{"formula": "a-HfO2 (6.7 OH/nm²)", "case": "C atom (bonded to 3 H and N; one of 2 alike) of intact adsorbed SiH3(NMe2), coverage 0.84 per nm²", "xc": "HSE06 ΔSCF on r2SCAN+rVV10 geometries", "remark": "its lab check passed, but had no case like this; one small patch, and a learned potential made the glass", "C 1s core ionization energy (relative to the vacuum level of the surface with no adsorbate, calibrated using one experimental peak) [eV]": 290.53}